La17GdO24ICl5 [P1] by HSE06 -> theoretical E_gap 4.08 eV
Sr3Sn2Se5 [P-1] by r2SCAN+rVV10 -> theoretical E_gap 1.46 eV